zirconium nickel stannide half-Heusler
functional: rev-vdW-DF2
isotropic shear modulus: 74.9 GPa
isotropic Young's modulus: 188 GPa
isotropic Poisson's ratio: 0.255
elastic constant C11: 243 GPa
elastic constant C12: 70.0 GPa
elastic constant C13: 70.0 GPa
measured: shear modulus 85 GPa (half-Heusler, isotropic polycrystal, printed as c44, RUS), Young's modulus 214 GPa (half-Heusler, polycrystal, PECS sintered, RUS), Poisson's ratio 0.249 (half-Heusler, polycrystal, RUS)